Calculated properties

[r2SCAN+rVV10] AgAlP2S6 [C2]: ρ_calc = 3.18 g/cm3, E_compound − E_competing phases = -14 meV per atom, cohesive energy of the solid = 3.78 eV per atom
[r²SCAN] Ho-Pd-Al compound HoPd2Al3 [P6/mmm]: ρ_calc = 7.35 g/cm3, E_compound − E_competing phases = -29 meV per atom, DOS(E_F) = 0.37 per eV per atom